First-principles data

Ge2Si3C3 (space group #6) | HSE06 | atomic volume: 12.9 Å3/atom